Task: estimate the CCSD(T)//ωB97X-D3(BJ) result for the gas-phase dissociative ionization e⁻ + CF2=CH → CF2 + CH⁺ + 2 e⁻ (parent molecule: 2,2-difluorovinyl radical) (remark: not checked against measurements).
Answer: thermochemical onset at 0 K 15.38 eV

Q: What does ωB97X-D3(BJ) give for gaseous RhOBr2⁻ (triplet, anion of: dibromooxorhodium)?
A: The zero point energy (ZPE) is 0.105 eV.

Task: estimate the HSE06 on r2SCAN geometries result for an In atom (neighbours O at 2.09, 2.11, 2.14, 2.20, 2.23 and 2.37 Å; nearest metal In at 3.02 Å; 4.89 Å from the defect) at an O vacancy (charge +1; the missing O was bonded to 1 Ga and 2 Zn; nearest metals Zn at 1.8 Å, Zn at 2.6 Å, Ga at 3.5 Å, Zn at 3.6 Å and Zn at 3.6 Å) in InGaZnO₄ in the amorphous phase (remark: a learned potential made the glass; it may ionize in a larger cell; this form is never the stable one in HSE06).
Answer: atomic s spin population ρs in the PAW sphere 0.001 electrons, p-projected spin density integrated over the atomic PAW sphere 0.001 electrons and d contribution to the atomic spin moment inside the PAW sphere 0.000 electrons

Task: estimate the binary-encounter-Bethe (BEB) theory on Hartree-Fock orbitals with an ωB97M-V threshold result for gaseous Zr(NEt2) (name: (diethylamido)zirconium) (remark: not checked against measurements; Hartree-Fock's electronic state may differ from DFT's; a ground state's spin is unsure).
Answer: peak total electron-impact ionisation cross-section 18.8 Å² and electron energy at which the ionization cross section peaks 66 eV

Q: What does ωB97M-V//PBE0-D3(BJ) give for the gas-phase reaction Mo(iPrCp)2H2 + NH3 → Mo(iPrCp)2H(NH2) + H2 (remark: not checked against measurements; the barrier from the reactants' complex may be much higher)?
A: The enthalpy of activation at 298 K (one step, relative to separated reactants) is 273.7 kJ mol⁻¹, the activation Gibbs energy ΔG‡ at 298 K and 1 bar for a single step, with separated reactants as the zero of energy is 318 kJ mol⁻¹, the activation Gibbs energy ΔG‡ at 500 K and 1 bar for a single step, with separated reactants as the zero of energy is 349 kJ mol⁻¹ and the activation Gibbs energy ΔG‡ at 700 K and 1 bar for a single step, with separated reactants as the zero of energy is 379 kJ mol⁻¹.

Task: estimate the PBEsol + Landauer transport result for the 90-degree asymmetric boundary joining the (1 0 0) and (0 1 0) faces of two MnP-type NiSi grains (remark: the same calculation in r2SCAN missed its lab check on pure metals' clean boundaries).
Answer: Sharvin-corrected specific resistance 1.86 fΩ m², ⟨R⟩ for electrons impinging from the (1 0 0) grain 55.2 %, ⟨R⟩ for electrons impinging from the (0 1 0) grain 50.4 % and Landauer G/A 0.2833 ×10¹⁵ S/m²

Task: estimate the r2SCAN+rVV10 result for the etch step (*Si)2Si(OH)2 + H2O(g) → (*Si)Si(OH)3 + *SiH (H2O breaking the Si-Si back bond; once the site has reacted with 1 H2O) on Si(111):H (1 H per top Si) (1.15 nm² cell) (remark: not checked against measurements).
Answer: energy change on adsorption of the intact reactant (negative if bound) -0.48 eV, ΔE (separated reactants → product) -0.74 eV and reaction energy from separated reactants to product at the most favorable site found -0.80 eV

Q: What does r2SCAN on r2SCAN+rVV10 geometries give for an O atom (bonded to C) of intact adsorbed COS on Rh(111) (clean surface) (coverage 1.01 per nm²) (remark: at best metastable, as a reacted form is lower)?
A: The Bader effective charge of oxygen in the ground state is -1.08 e, the Bader charge on O in the core-hole state, including the charge of the hole is -0.71 e and the screening electrons gained by the adsorbate with the core hole (Bader count, which overstates charge transfer) is 0.81.

Q: What does r2SCAN+rVV10 give for H adatom on clean Ni(100) (coverage 1.04 per nm²)?
A: The total Bader charge summed over the adsorbate atoms, net of nuclear charge is -0.29 e, the ΔWF on adsorption is 0.00 eV and the unsigned net spin moment of the adsorbate by Hirshfeld population analysis is 0.02 μ_B.

Q: What does r²SCAN give for a Ga atom (bonded to 4 O; to 5 O without the defect; 2.26 Å from the defect) at an O vacancy (charge 0; the missing O was bonded to 3 Ga; nearest metals Ga at 1.5 Å, Ga at 1.6 Å, Ga at 2.3 Å, In at 3.1 Å and Ga at 3.4 Å) in amorphous InGaO_x (In/Ga = 1/5) (remark: not checked against measurements; a learned potential made the glass; with the core hole its sign may differ)?
A: The initial-state gallium 1s core-electron binding energy minus its mean value in the film without defects is 0.93 eV and the initial-state Ga 1s core-level binding energy shift relative to the same atom in the defect-free structure is 0.46 eV.

Q: What does collision-limit rate theory on PBE0-D3(BJ)//ωB97X-D3(BJ) give for the gas-phase abstraction BCl3 + H → BCl2 + HCl (remark: no saddle was found, and the real rate may be far lower)?
A: The common logarithm of an upper bound on the second-order rate coefficient in cm³ molecule⁻¹ s⁻¹ at 100 °C in the infinite-pressure limit is -16.0, the common logarithm of an upper bound on the second-order rate coefficient in cm³ molecule⁻¹ s⁻¹ at 200 °C in the infinite-pressure limit is -14.0, the common logarithm of an upper bound on the second-order rate coefficient in cm³ molecule⁻¹ s⁻¹ at 300 °C in the infinite-pressure limit is -12.7 and the common logarithm of an upper bound on the second-order rate coefficient in cm³ molecule⁻¹ s⁻¹ at 400 °C in the infinite-pressure limit is -11.8.

Q: What does r2SCAN+rVV10 on r2SCAN geometries give for a single Li impurity atom in a bond-switched amorphous SiO₂ network at ordinary density (Fermi level at mid-gap) (remark: not checked against measurements; the glass is a bond-switching model)?
A: The thermodynamically stable charge state is 1 e.

Task: estimate the r²SCAN result for an O atom (bonded to 3 In and 1 Zn; 3.09 Å from the defect) at interstitial H (charge -1; as H on metal; nearest metals Ga at 1.6 Å, In at 2.2 Å, Zn at 3.2 Å, Zn at 3.3 Å and Zn at 3.3 Å) in amorphous 3:1:2 indium-gallium-zinc oxide (remark: not checked against measurements; a learned potential made the glass; usually not the lowest form at this charge; without the cell's charged background, about 0.2 eV higher per unit of positive charge; with the core hole its sign may differ).
Answer: initial-state oxygen 1s core-electron binding energy minus its mean value in the film without defects 0.08 eV and initial-state O 1s core-level binding energy shift relative to the same atom in the defect-free structure 0.30 eV

Task: estimate the HSE06 ΔSCF on r2SCAN+rVV10 geometries result for a surface O atom (bonded to S of the adsorbate; 1.1 Å below the adsorbate-free surface's top heavy atom) beside reacted SF4 (split into F2OS (with O from the slab, with no bond to the surface), HF (with H from the slab, with no bond to the surface) and F (on Al)) on am-Al₂O₃ with a surface OH concentration of 7.2 per nm² (coverage 0.90 per nm²) (remark: its lab check passed, but had no case like this; one small patch, and a learned potential made the glass; the surface is metastable, as it has a lower form; other products may be lower).
Answer: O 1s XPS binding energy referred to the vacuum level of the surface before adsorption and calibrated to a single measured peak 537.93 eV and O 1s core-level shift with respect to the substrate line 1.94 eV

Task: estimate the r2SCAN-D4//ωB97X-D3(BJ) result for the gas-phase EI fragmentation pathway LaO(OH) + e⁻ → La(OH) + O⁺ + 2e⁻ (remark: not checked against measurements).
Answer: thermochemical onset at 0 K 20.97 eV

Q: What does PBE0-D3(BJ) give for the gas-phase reaction SiCl3CH3 → SiCl2CH3 + Cl (remark: not checked against measurements)?
A: The heat of reaction, ΔH, at 298 K is 456.6 kJ mol⁻¹ and the entropy of reaction at 298 K and 1 bar is 150 J/(mol K).

Q: What does PBEsol ΔSCF on r2SCAN+rVV10 geometries give for a Cl atom (in Cl3Hf; bonded to Hf) of the adsorbed product of the step HfCl4 → HfCl3* + Cl* on W(110) (clean surface) (coverage 0.88 per nm²) (remark: its lab check passed, but had no case like this; the product may have lower forms; a charge-transfer final state, so the main line may lie higher)?
A: The Cl 2p3/2 binding energy (referenced to the Fermi level, calibrated to one measured line) is 198.81 eV.

Task: estimate the r²SCAN result for an In atom (bonded to 5 O at 2.07 to 2.26 Å) in amorphous InZnO_x (In/Zn = 5/1) (defect-free, quenched sample 2) (remark: such values missed their lab check, which had only other elements; a learned potential made the glass).
Answer: C_Q(¹¹⁵In) -191 MHz and EFG asymmetry parameter η 0.44

Task: estimate the r²SCAN result for an O atom (bonded to 2 In and 2 Zn; 3.90 Å from the defect) at an O vacancy (charge 0; the missing O was bonded to 2 In and 1 Zn; nearest metals In at 2.0 Å, Zn at 2.1 Å, In at 2.6 Å, In at 2.7 Å and Ga at 3.4 Å) in amorphous In-Ga-Zn oxide (In:Ga:Zn = 3:1:1) (remark: not checked against measurements; a learned potential made the glass; it may ionize in a larger cell; with the core hole its sign may differ).
Answer: initial-state oxygen 1s core-electron binding energy minus its mean value in the film without defects -0.24 eV and initial-state O 1s core-level binding energy shift relative to the same atom in the defect-free structure 0.01 eV

Task: estimate the binary-encounter-Bethe (BEB) theory on Hartree-Fock orbitals with an ωB97M-V threshold result for gaseous GeH3(SiH3) (name: (silyl)germane) (remark: not checked against measurements).
Answer: total ionization cross section at an incident electron energy of 12 eV 0.280 Å², total ionization cross section at an incident electron energy of 15 eV 1.58 Å², total ionization cross section at an incident electron energy of 20 eV 4.01 Å², total ionization cross section at an incident electron energy of 30 eV 7.17 Å², total ionization cross section at an incident electron energy of 50 eV 9.01 Å² and total ionization cross section at an incident electron energy of 70 eV 9.00 Å²

Q: What does RPBE on r2SCAN geometries give for a Co_{Al} center in RuAl (ruthenium aluminide) [Pm3̄m, No. 221]?
A: The Co magnetic moment is 1.60 μ_B.

Task: estimate the PBEsol at r2SCAN's lattice result for N_{O}-Hᵢ in ferroelectric orthorhombic hafnium oxide (charge 0, at a 3-fold site of O, C1 symmetry, local vibrational mode: the highest of 3, mainly a stretch of N-H).
Answer: ω_harm 3288 cm-1

Q: What does ωB97M-V/C-PCM//B3LYP-D4 with no outer waters give for [In(C₂H₃N₃)(H₂O)₅]³⁺ + C₂H₃N₃ ⇌ [In(C₂H₃N₃)₂(H₂O)₄]³⁺ + H₂O in water (ligand, in any protonation state: 1,2,4-triazole) (remark: the same calculation in ωB97M-V/SMD missed its lab check)?
A: The lg K for complex formation at 25 °C is 6.1.

Q: What does PBEsol (partly with r2SCAN force constants) + T-matrix and Boltzmann transport give for a vanadium-for-silicon substitution in beta-silicon nitride (charge -1, 2 unpaired electrons, no free-carrier scattering, 1e20 defects/cm³) (remark: the same calculation in r2SCAN missed its lab check on dopants that give free carriers; the defect's scattering is probably a little low; leaves out scattering by the defect's spin or reorientation; this method makes the pure crystal's conductivity far too high)?
A: The average phonon-defect relaxation rate 1/τ at 2 THz, force-constant change only is 1.4 ns⁻¹, the average phonon-defect relaxation rate 1/τ at 3 THz, force-constant change only is 16 ns⁻¹, the average phonon-defect relaxation rate 1/τ at 4 THz, force-constant change only is 32 ns⁻¹, the average phonon-defect relaxation rate 1/τ at 6 THz, force-constant change only is 190 ns⁻¹, the average phonon-defect relaxation rate 1/τ at 8 THz, force-constant change only is 150 ns⁻¹ and the average phonon-defect relaxation rate 1/τ at 12 THz, force-constant change only is 95 ns⁻¹.

Task: estimate the binary-encounter-Bethe (BEB) theory on Hartree-Fock orbitals with an ωB97M-V threshold result for gaseous BCl3(NCMe) (name: (acetonitrile)trichloroboron) (remark: not checked against measurements).
Answer: ⟨σ_ion v⟩ for Maxwellian electrons at kT_e = 2 eV 3.6e-16 m³/s, ⟨σ_ion v⟩ for Maxwellian electrons at kT_e = 3 eV 3.2e-15 m³/s, ⟨σ_ion v⟩ for Maxwellian electrons at kT_e = 5 eV 2.2e-14 m³/s and ⟨σ_ion v⟩ for Maxwellian electrons at kT_e = 10 eV 1.2e-13 m³/s

Q: What does PBE0-D3(BJ)//ωB97X-D3(BJ) give for the gas-phase dissociative electron attachment e⁻ + EtCOMe → CH3CHC(O)CH3 + H⁻ (parent molecule: 2-butanone) (remark: not checked against measurements)?
A: The thermochemical onset at 0 K is 3.07 eV.

Q: What does r²SCAN give for the asymmetric Σ75 grain boundary (3 4̄ 0)/(2 1̄1 10) (52.2°) of Ir (fcc) with H at the interface (lowest arrangement found, 3.61 solute atoms per nm²) (remark: not checked against measurements)?
A: The segregation energy per solute, mean, from its most favourable site in bulk Ir (negative if bound) is -0.93 eV.

Q: What does PBEsol ΔSCF on r2SCAN+rVV10 geometries give for a Cl atom (in Cl2Si; bonded to Si, and to Ru of the surface) of reacted SiCl4 (split into Cl2Si (on O and Ru) and 2 × Cl (on Ru)) on (0001) face of ruthenium with 25% of its hcp hollows filled by oxygen in a 2×2 superstructure (coverage 0.99 per nm²) (remark: not checked against measurements; other products may be lower)?
A: The Cl 2p3/2 core-level shift (CLS) from Cl bound to Si in gas-phase SiCl₄ after conversion to the vacuum scale by adding the adsorbate-free surface's work function is -2.57 eV.

Q: What does scalar-relativistic MP2 give for a single gas-phase pair of neutral Rb and Bi atoms (lowest electronic state found, relative to the separate atoms) (remark: not checked against measurements)?
A: The V(r = 0.45 Å) is 5077.4 eV, the V(r = 0.5 Å) is 3631.1 eV, the V(r = 0.6 Å) is 1998.4 eV, the V(r = 0.7 Å) is 1183.9 eV, the V(r = 0.8 Å) is 723.5 eV and the V(r = 0.9 Å) is 451.3 eV.

Q: What does HSE06 on r2SCAN+rVV10 geometries give for 2H-WS2 (P63/mmc) with V on 12.5% of the W sites (2.3×10²¹ cm⁻³) (bulk layered crystal, periodic array of neutral dopants, at the undoped r2SCAN+rVV10 lattice, no spin-orbit coupling) (remark: not checked against measurements)?
A: The shift upon doping of the lowest component of the split minority-spin CBM is 0.136 eV, the minority-spin CB edge spectral weight in the lowest split component is 69 %, the change in energy with doping of the next-to-lowest level split from the bottom of the conduction band, for minority spin is 0.238 eV and the spectral weight of the next-to-lowest minority-spin level formed by the splitting of the bottom of the conduction band is 24 %.

Q: What does optB88-vdW//rev-vdW-DF2 give for BO/CoSi₂(111) (Si-terminated) (remark: the same calculation in rev-vdW-DF2 missed its lab check)?
A: The reaction energy to form it from the gases BH₃, H₂O and H₂ is -1.86 eV.

Q: What does r2SCAN+rVV10 give for the reaction SiH2Cl2(g) → SiH2Cl* + Cl* (dissociative adsorption) at two neighbouring atoms of a step's edge (bare C and bare C) on H-covered 4H-SiC(0001) with bilayer steps, apart from the reacting sites (2.62 nm² cell)?
A: The new Si-C bond length in the product is 1.93 Å and the new Cl-C bond length in the product is 1.83 Å.